DFT results

Al2 Ru3 W1 [P4/mmm, #123] / PBEsol (remark: without LO-TO splitting) / highest zone-center phonon 364 cm-1